First-principles data

Compound; Symmetry; System; Functional; Calculated band gap [eV]
SrAg6F8; R-3; +3% uniaxial strain along [1-100], other dimensions held; DFT-PBEsol; 0.66
Cu2Sc2STe3; C2, #5; -; optB88-vdW; 0.00
Fr2SnCl4; I4/mmm, #139; -; hybrid DFT (HSE06); 2.25
MgCdZn2Te2S2; P2; -; WC; 0.96
Ca3Ir2Au; P4/mmm, #123; -; hybrid DFT (HSE06); 0.00
NaCdI3; C2/m, #12; on the lattice of AgCdI3; HSE06+D3(BJ); 3.28
Rb2PoBr6; I4/m, #87; -; DFT (r2SCAN); 2.95
Ba2SrMn2O8; R-3m, #166; +1.5% biaxial strain in the (0001) plane, other dimensions held; DFT-PBEsol; 1.01
Sn2Ge5Si; P3m1, #156; +1.5% uniaxial strain along [0001]; hybrid DFT (HSE06); 0.00
Pd3Cu5; Cmmm, #65; -; DFT (LDA); 0.00
B3As2Sb; Imm2, #44; -; hybrid DFT (HSE06); 1.44
MgP2; Pna21; on the lattice of HgP2; DFT (LDA); 1.17
Ba2SrLa3Ca6; I4mm; -; optB86b-vdW; 0.00
Cd4ZnS5; I-4m2, #119; -; hybrid DFT (HSE06); 2.23
Pd2In3; P-3m1, #164; -1.6% biaxial strain in the (0001) plane; HSE03; 0.00
C3S2; Cmce, #64; at 1 GPa; optPBE-vdW; 1.64